{"compound": "RaCaSn", "space_group": "Pnma", "method": "r²SCAN shifted to the HSE06 gap", "calculated E_onset − E_g [eV]": 0.09, "direct-transition absorption onset at α = 10 × 10⁴ cm⁻¹ [eV]": 1.34, "optical absorption coefficient for vertical transitions at a wavelength of 589 nm [per μm]": 47, "η_max of an ideal 0.5 μm thick solar cell (direct transitions only) [%]": 19.8}
{"compound": "AlSiAsS", "space_group": "P3m1", "method": "r²SCAN+rVV10 shifted to the HSE06 gap", "calculated E_onset − E_g [eV]": 0.95, "direct-transition absorption onset at α = 10 × 10⁴ cm⁻¹ [eV]": 3.14, "optical absorption coefficient for vertical transitions at a wavelength of 589 nm [per μm]": 0.00, "η_max of an ideal 0.5 μm thick solar cell (direct transitions only) [%]": 5.0}
{"compound": "Sn2O(CN2)", "space_group": "Pccn", "method": "r²SCAN shifted to the HSE06 gap", "calculated E_onset − E_g [eV]": 0.37, "direct-transition absorption onset at α = 10 × 10⁴ cm⁻¹ [eV]": 2.99, "optical absorption coefficient for vertical transitions at a wavelength of 589 nm [per μm]": 0.00, "η_max of an ideal 0.5 μm thick solar cell (direct transitions only) [%]": 12.0}
{"compound": "Ca5MnP4", "space_group": "Cm", "method": "r²SCAN shifted to the HSE06 gap", "calculated E_onset − E_g [eV]": 0.16, "direct-transition absorption onset at α = 10 × 10⁴ cm⁻¹ [eV]": 2.56, "optical absorption coefficient for vertical transitions at a wavelength of 589 nm [per μm]": 0.47, "η_max of an ideal 0.5 μm thick solar cell (direct transitions only) [%]": 17.4}
{"compound": "Ba2BiPuO6", "space_group": "C2/m", "method": "r²SCAN shifted to the HSE06 gap", "calculated E_onset − E_g [eV]": 0.52, "direct-transition absorption onset at α = 10 × 10⁴ cm⁻¹ [eV]": 3.08, "optical absorption coefficient for vertical transitions at a wavelength of 589 nm [per μm]": 0.00, "η_max of an ideal 0.5 μm thick solar cell (direct transitions only) [%]": 8.0}
{"compound": "InTaO3", "space_group": "C2/m", "method": "r²SCAN shifted to the HSE06 gap", "calculated E_onset − E_g [eV]": 0.21, "direct-transition absorption onset at α = 10 × 10⁴ cm⁻¹ [eV]": 3.06, "optical absorption coefficient for vertical transitions at a wavelength of 589 nm [per μm]": 0.00, "η_max of an ideal 0.5 μm thick solar cell (direct transitions only) [%]": 9.6}
{"compound": "C9H13Cl2N3O4PtS", "space_group": "P-1", "method": "r²SCAN+rVV10 shifted to the HSE06 gap", "calculated E_onset − E_g [eV]": 0.01, "direct-transition absorption onset at α = 10 × 10⁴ cm⁻¹ [eV]": 2.82, "optical absorption coefficient for vertical transitions at a wavelength of 589 nm [per μm]": 0.00, "η_max of an ideal 0.5 μm thick solar cell (direct transitions only) [%]": 7.6}
{"compound": "Ba3In2O5Te", "space_group": "P4/mmm", "method": "r²SCAN shifted to the HSE06 gap", "calculated E_onset − E_g [eV]": 1.30, "direct-transition absorption onset at α = 10 × 10⁴ cm⁻¹ [eV]": 3.56, "optical absorption coefficient for vertical transitions at a wavelength of 589 nm [per μm]": 1.7, "η_max of an ideal 0.5 μm thick solar cell (direct transitions only) [%]": 8.5}
{"compound": "CdGaAlTe4", "space_group": "I-4", "method": "r²SCAN+rVV10 shifted to the HSE06 gap", "calculated E_onset − E_g [eV]": 0.19, "direct-transition absorption onset at α = 10 × 10⁴ cm⁻¹ [eV]": 2.80, "optical absorption coefficient for vertical transitions at a wavelength of 589 nm [per μm]": 0.00, "η_max of an ideal 0.5 μm thick solar cell (direct transitions only) [%]": 16.7}
{"compound": "FeSbSe", "space_group": "P2_1/c", "method": "r²SCAN shifted to the HSE06 gap", "calculated E_onset − E_g [eV]": 0.31, "direct-transition absorption onset at α = 10 × 10⁴ cm⁻¹ [eV]": 1.65, "optical absorption coefficient for vertical transitions at a wavelength of 589 nm [per μm]": 25, "η_max of an ideal 0.5 μm thick solar cell (direct transitions only) [%]": 24.1}
{"compound": "SrP4", "space_group": "P21/c", "method": "r²SCAN+rVV10 shifted to the HSE06 gap", "calculated E_onset − E_g [eV]": 0.74, "direct-transition absorption onset at α = 10 × 10⁴ cm⁻¹ [eV]": 2.37, "optical absorption coefficient for vertical transitions at a wavelength of 589 nm [per μm]": 6.8, "η_max of an ideal 0.5 μm thick solar cell (direct transitions only) [%]": 13.8}
{"compound": "Ba3Al2Bi4", "space_group": "C2/c", "method": "r²SCAN shifted to the HSE06 gap with spin–orbit coupling", "calculated E_onset − E_g [eV]": 0.00, "direct-transition absorption onset at α = 10 × 10⁴ cm⁻¹ [eV]": 1.36, "optical absorption coefficient for vertical transitions at a wavelength of 589 nm [per μm]": 33, "η_max of an ideal 0.5 μm thick solar cell (direct transitions only) [%]": 7.5}
{"compound": "Dy3NSe3", "space_group": "Pnma", "method": "r²SCAN shifted to the HSE06 gap", "remark": "4f levels left out", "calculated E_onset − E_g [eV]": 0.37, "direct-transition absorption onset at α = 10 × 10⁴ cm⁻¹ [eV]": 2.98, "optical absorption coefficient for vertical transitions at a wavelength of 589 nm [per μm]": 0.065, "η_max of an ideal 0.5 μm thick solar cell (direct transitions only) [%]": 13.5}
{"compound": "LaAcNpN4", "space_group": "I4mm", "method": "r²SCAN shifted to the HSE06 gap", "calculated E_onset − E_g [eV]": 0.22, "direct-transition absorption onset at α = 10 × 10⁴ cm⁻¹ [eV]": 2.62, "optical absorption coefficient for vertical transitions at a wavelength of 589 nm [per μm]": 0.047, "η_max of an ideal 0.5 μm thick solar cell (direct transitions only) [%]": 15.8}
{"compound": "Rb4MnBr7", "space_group": "C2/m", "method": "r²SCAN+U+rVV10 shifted to the HSE06 gap", "calculated E_onset − E_g [eV]": 0.04, "direct-transition absorption onset at α = 10 × 10⁴ cm⁻¹ [eV]": 1.55, "optical absorption coefficient for vertical transitions at a wavelength of 589 nm [per μm]": 2.7, "η_max of an ideal 0.5 μm thick solar cell (direct transitions only) [%]": 30.2}
{"compound": "Tl2CaFeF6", "space_group": "I4/mmm", "method": "r²SCAN+U shifted to the HSE06 gap", "calculated E_onset − E_g [eV]": 2.68, "direct-transition absorption onset at α = 10 × 10⁴ cm⁻¹ [eV]": 5.44, "optical absorption coefficient for vertical transitions at a wavelength of 589 nm [per μm]": 0.00, "η_max of an ideal 0.5 μm thick solar cell (direct transitions only) [%]": 0.3}